First-principles data

LaYAu4, (101) surface slab, around 10 angstroms thick, outermost gold swapped out for copper / DFT (PBEsol) / calculated energy band gap 0.00 eV
tetragonal ordered Mg0.5Zn0.5Hf0.5Zr0.5 (space group P4mm, No. 99) / r2SCAN meta-GGA / lattice constant a 3.135 Å / c-axis lattice parameter 8.214 Å
cubic VRu2Zn (space group Fm-3m, No. 225), neutral zinc antisite on the vanadium site (Zn_V), cell size N_atoms = 32 / r2SCAN meta-GGA / average DOS within approximately ±0.4 eV of the Fermi level 0.790 states/eV per atom
(010)-oriented orthorhombic Ti2Ta2Zn surface (space group Fmmm, No. 69), slab thickness = 8.7 Å / HISS / vacuum work function 4.51 eV
Co3Pd3HfGe4 (space group Pm) / AM05 (remark: doubtful: it includes the strain energy of another functional's geometry) / formation energy -0.44 eV atom⁻¹
CaCr2O6 (space group C2/m) / BLYP / maximum local spin moment 0.959 Bohr magnetons
monoclinic Pb3GeSe4 (space group C2/m, No. 12) / r2SCAN+rVV10 / bulk modulus B 24 GPa
(11-20)-oriented rhombohedral Hf2GaN surface (space group R3m, No. 160), slab thickness = 9.5 Å / HSE06 hybrid DFT / vacuum work function 3.38 eV
monoclinic CaH4SeO6 (space group C2/c, No. 15), neutral oxygen vacancy defect (Vac_O) (next to 2 H), relative to the pure elements, supercell of 24 atoms / DFT (PBEsol) / defect formation enthalpy ΔH_f 3.65 eV
monoclinic MgAgSe2O6 (space group C2/m, No. 12), bismuth on the selenium site (Bi_Se), 1 in every 6 substituted / HSE06 hybrid DFT (remark: doubtful: the cell isn't fully relaxed) / substitution energy E_sub 0.84 eV
tetragonal PdS, lithium on the palladium site (Li_Pd) (site 3 of 3), 1 in every 16 substituted / GAM (remark: doubtful: it includes the strain energy of another functional's geometry) / substitution energy E_sub -0.55 eV
(010)-oriented orthorhombic BaAg surface (space group Pnma, No. 62), slab thickness = 7.3 Å / DFT (PBEsol) / E_surf 0.53 J/m2
cubic YAuAgIn (space group F-43m, No. 216) / HSE06 hybrid DFT / calculated energy band gap 0.00 eV
SrCa2O3 (space group P-3m1), (10-10) surface, 9.0 Å film / DFT (PBEsol) / calculated energy band gap 0.51 eV
rhombohedral GdNdO2 (space group R-3m, No. 166) / rMS-RPBEl / net magnetic moment μ 2.66 μB/atom
monoclinic Gd3YSc4O12 (space group Pm, No. 6) / SCAN+rVV10 (remark: doubtful: it includes the strain energy of another functional's geometry) / formation energy -3.93 eV atom⁻¹